Simulation summary

Formula, Symmetry, Case, Method, Mean density of states in a window of roughly ±0.4 eV centred on EF [states/eV per atom]
NbTaSi3C5, #156, "neutral Li interstitial defect, 40-atom simulation cell", HSE03, 0.254
rocksalt niobium carbide, -, "substitutional Al impurity at the Nb site, substitution level 1/27", HSE03, 0.303